According to r2SCAN+U, FeRbCs2F6 [Fm-3m] has a G of 16 GPa and a modulus of elasticity in tension of 42 GPa.
According to r2SCANh, SiSe [C2/m] has a magnetic moment per atom of 0.00 μB/atom.
At the r²SCAN level, LiMgMn2GeAs [P4mm] shows a bulk modulus K of 56 GPa.
According to AMSET without the carriers' screening of phonons (r2SCAN's bands fitted to HSE06's, with spin-orbit coupling), SnGe2Si [I-42d] has a p-type carrier mobility at 300 K computed with AMSET of 2030 cm2/V·s, a (S²σ)_max for hole doping (AMSET, T = 300 K) of 37.2 μW/(cm K²), a p-type Seebeck coefficient S (10¹⁹ cm⁻³, 300 K, AMSET) of 241 μV K⁻¹, a maximum p-type thermoelectric figure of merit at 300 K (assumed κ_L) of 0.77, an AMSET hole mobility along the second-best axis at 300 K of 1970 cm2/V·s and a hole POP scattering rate at 300 K (undoped crystal) of 1.9 per ps.
According to linear response in r2SCAN, Ti2BN [Cmcm] has an electron-phonon coupling strength of 0.37.
According to HSE, ScCsIBr3 [P2_1/c] has a calculated band-gap energy of 4.20 eV.
At the r²SCAN level, Hf3ZrN4 [P63/mmc] shows an average volume per atom of 11.7 Å³ per atom.
At the HSE level, SnCu2Cs2Se4 [Ibam] shows a magnetic moment per atom of 0.00 μB/atom.
At the GGA-PBEsol level, the WTi7N8(100) surface [Fm-3m] shows a surface formation energy of 1.48 J/m2.
At the r²SCAN level, MgTiWO6 [R3] shows a calculated band-gap energy of 3.42 eV.
At the r²SCAN level, CdCuTlTe2 [Pnma] shows an average volume per atom of 28.3 Å³ per atom.
At the r2SCAN+rVV10 level, SnGeS2 [P21/c] (temperature: 300) shows a κ_L along the highest-κ direction at 300 K (r2SCAN, BTE) of 3.37 W/m·K, an average lattice thermal conductivity κ_L at 300 K without isotope scattering (Boltzmann transport equation, r2SCAN) of 2.15 W/m·K, a four-phonon scattering rate of heat-carrying phonons normalized to their total rate at 300 K (Boltzmann equation, r2SCAN functional) of 7.9 %, a MFP below which phonons contribute 50% of κ_lat at 300 K (r²SCAN, BTE) of 23.7 nm, an aa component of the lattice thermal conductivity tensor at 300 K (BTE with r2SCAN force constants) of 2.46 W/m·K and a lattice thermal cond. κ_latt ∥ b (T = 300 K, r2SCAN, Boltzmann eq.) of 1.18 W/m·K.
At the r2SCAN+rVV10 level, the CdMgTeSe(11-20) surface [R3m] shows a surface formation energy of 0.43 J/m2.
At the r²SCAN level, AlSi2ON3 [P2_1/m] shows a bulk modulus K of 218 GPa.
At the Boltzmann equation in r2SCAN, with Bi's mass set to 121.8 level, half-Heusler YNiBi [F-43m] (temperature: 300, mass of: Bi, mass: 121.8) shows a κ_l,avg (300 K, BTE, r2SCAN, mass of one element modified) of 10.35 W/m·K, a lattice thermal conductivity along the most conductive direction at 300 K (BTE, r2SCAN, atomic mass of one element changed) of 10.35 W/m·K, a lattice thermal conductivity along the least conductive direction at 300 K (BTE, r2SCAN, one element's atomic mass modified) of 10.35 W/m·K, a ratio of maximum to minimum directional lattice thermal conductivity at 300 K from the Boltzmann transport equation with r2SCAN and an altered atomic mass for one element of 1.00, a direction-averaged κ_L at 300 K without isotope scattering (r2SCAN phonon BTE, modified atomic mass for one element) of 10.60 W/m·K and an average phonon linewidth-to-frequency ratio at 300 K from the r2SCAN Boltzmann transport equation with the mass of one element modified of 0.70 %.
At the r2SCAN+rVV10 level, the Cu4MgLi7Ge3Si(211) surface [P-43m] shows a surface formation energy of 1.22 J/m2.
At the r²SCAN level, the half-Heusler BiCoZr(100) surface (ISPIN = 1) (remark: may be polar) shows a surface formation energy of 1.88 J/m2.
According to r²SCAN, the TiHfB4(11-24) surface [P6/mmm] has a surface formation energy of 3.28 J/m2.
At the Boltzmann equation in r2SCAN+rVV10 level, Sn2Na2K2Sb2IBr [R3m] (temperature: 300) shows a κ_l,avg (300 K, phonon BTE, r2SCAN) of 1.02 W/m·K, a minimum over directions of the lattice thermal conductivity κ_l at 300 K from r2SCAN Boltzmann transport of 0.66 W/m·K, a max-to-min anisotropy ratio of the phonon thermal conductivity at 300 K from r²SCAN BTE calculations of 1.81, a mean relative phonon linewidth at 300 K (BTE, r2SCAN) of 4.31 % and a proportion of κ_L due to wave-like phonon tunnelling at 300 K (Boltzmann equation, r2SCAN) of 12.90 %.
According to rev-vdW-DF2, BeMgNH [R-3m] has a volumetric mass density of 2.29 g/cc.
According to Meep, on r2SCAN with the gap of HSE06, SnY2S4 [R-3m] has an ER of the wire-grid polarizer (WGP) at 193 nm of 17.5 dB and a 193 nm transmittance as a wire-grid polarizer of 29 %.
According to r2SCAN+rVV10, the CuYSi2(061) surface [Cmcm] has an electron work function of 4.14 eV.
According to r2SCAN+U, RhCuO2 [P6_3/mmc] (temperature: 300, grain: 50) has a largest eigenvalue of κ_lat (r2SCAN+U, phonon BTE, T = 300 K) of 75.47 W/m·K, an average κ_L at 300 K without isotope scattering (r2SCAN+U, phonon BTE) of 75.89 W/m·K, a four-phonon scattering fraction for heat-carrying modes at 300 K from the Boltzmann transport equation with r2SCAN+U of 17.1 %, a MFP above which phonons contribute half of κ_L at 300 K from the Boltzmann transport equation with r²SCAN+U of 89.7 nm, an a-axis lattice thermal conductivity κ_lat at 300 K (r2SCAN+U, phonon BTE) of 75.47 W/m·K and a lattice thermal conductivity along the b axis at 300 K (BTE, r2SCAN+U) of 75.47 W/m·K.
At the r²SCAN level, Co2Al4O9 [P-3] shows a magnetic moment per atom of 0.00 μB/atom.